Computed values

formula & space group & functional & length of lattice vector a [Å] & lattice parameter b [Å] & c lattice constant [Å] \\
\hline
Li$_8$Pb$_3$ & C2/m, monoclinic & r2SCAN & 8.222 & 4.737 & 11.02 \\